First-principles data

crystal; system; functional; remark; result
a-SiO2 surface at a coverage of 4.1 OH/nm²; "band of the antisymmetric Hf-Cl stretch of Cl bonded to Hf (mixed with the torsion of OH bonded to Si; one mode per cell) at the reacting site after the step O-H* + HfCl4 → O-HfCl3* + HCl, cell covering 1.5 square nanometres"; DFT-PBEsol; "not checked against measurements; one small patch, and a learned potential made the glass; the product may have lower forms; less sure, as it couples to atoms that were held"; IR band intensity per simulation cell (electric field along the surface normal) 0.3 km/mol
β-Si3N4(0001) with surface densities of 6.0 nm⁻² for NH2 and 6.0 nm⁻² for NH; "band of the bend of NH bonded to two Si (the higher in wavenumber of 2 such; 3 modes per cell) at the reacting site after the step N-H* + SiH2I2 → N-SiH2I* + HI, cell covering 1.5 square nanometres"; DFT-PBEsol; "not checked against measurements; the product may have lower forms; rough, from few k-points"; total in-plane IR intensity per cell (both components added) 540 km/mol
otherwise H-covered Si(110); band of the bend of SiH bonded to three Si (2 modes per cell) at the reacting site before the step SiH2Cl* → SiH* + HCl(g) (at two bonded surface atoms (Ge-SiH2Cl and Ge-H)), 1.3 nm² cell; DFT-PBEsol; not checked against measurements; IR band intensity per simulation cell (electric field along the surface normal) 1.3 km/mol
hydroxylated (001)-oriented monoclinic HfO2 surface with 7.6 × 10¹⁴ bridging OH/cm²; "band of the antisymmetric Si-C stretch of CH3 bonded to Si (mixed with the rock of CH3 bonded to Si; one mode per cell) at the reacting site after the step O-H* + SiMe3(NMe2) → O-SiMe3* + HNMe2, cell covering 1.1 square nanometres"; DFT-PBEsol; "not checked against measurements; the product may have lower forms"; IR band intensity per simulation cell (electric field along the surface normal) 0.0 km/mol
hydroxylated α-Al2O3(0001) (15.3 bridging OH/nm²); "band of the Hf-O stretch of O bonded to two Al and Hf (mixed with the skeletal bend at Al bonded to six O; Al-O stretch of O bonded to two Al and Hf; one mode per cell) at the reacting site after the step O-H* + HfI4 → O-HfI3* + HI, cell covering 1.4 square nanometres"; DFT-PBEsol; "not checked against measurements; the product may have lower forms; rough, from few k-points"; total in-plane IR intensity per cell (both components added) 230 km/mol
AlN(10-10), with one OH on each top Al and one H on each top N; band of the torsion of OH bonded to Al (6 modes per cell), 0.9 nm² cell; rev-vdW-DF2; "not checked against measurements; less sure, as it couples to atoms that were held"; IR band intensity per simulation cell (electric field along the surface normal) 6.9 km/mol
otherwise H-passivated (110) surface of Ge; band of the Ge-H stretch of GeH bonded to three Ge (2 modes per cell) at the reacting site before the step SiH3* → SiH* + H2(g) (at two bonded surface atoms (Ge-SiH3 and Ge-H)), cell covering 1.4 square nanometres; DFT-PBEsol; not checked against measurements; IR band intensity per simulation cell (electric field along the surface normal) 24 km/mol